Simulation summary

With PBEsol's harmonic phonons, we obtain for cubic perovskite TlMgF<sub>3</sub> a zero-point correction to E<sub>g</sub> excluding lattice expansion of -489 meV and a band gap renormalization at room temperature (fixed lattice) of -716 meV.